Calculated properties

Formula & Case & Method & Remark & ⟨d$_{NN}$⟩ around Hg [Å] & Shortest Hg nearest-neighbor distance [Å] & Longest Hg nearest-neighbor bond length [Å] & Hg offset from the regular lattice position [Å] & Magnetic moment per dopant atom [Bohr magnetons] & ⟨d$_{NN}$⟩ of the replaced atom in the pure host [Å] \\
\hline
GaN (P63mc) with Hg on 6.25% of the Ga sites (2.7×10²¹ cm⁻³) & periodic array of neutral dopants, at the undoped r2SCAN lattice, site symmetry 3m & DFT (r2SCAN) & not checked against measurements & 2.182 & 2.150 & 2.193 & 0.12 & 1 & 1.948 \\